compound & space group & functional & result \\
\hline
SrCeInBr6 & P-31c & r2SCAN+U & mean Bader atomic volume of strontium 19.9 Å3; mean Bader atomic volume of cerium 21.2 Å3; mean Bader atomic volume of indium 33.9 Å3; mean Bader atomic volume of bromine 45.2 Å3 \\
C10H4N2S4 & P21/c & r2SCAN+rVV10 & shear modulus 6.7 GPa; modulus of elasticity 17.0 GPa; Poisson coefficient 0.27; density 1.73 g/cm3; bulk modulus (K) 11.9 GPa; elastic anisotropy (universal index) 1.1 \\
ordered YIn2.5Ga0.5 & Pbam & r2SCAN & electron occupation of the 4s subshell per gallium atom 1.2; mean energy of the filled gallium 4s states measured from the Fermi level -5.78 eV; electron occupation of the 4p subshell per gallium atom 2.0; mean energy of the filled gallium 4p states measured from the Fermi level -2.80 eV \\
K3Ce3PuO8 & R-3m & r2SCAN+U & Ce-site μ_spin magnitude (incl. SOC) 0.91 Bohr magnetons; Pu-site μ_spin magnitude (incl. SOC) 3.43 Bohr magnetons \\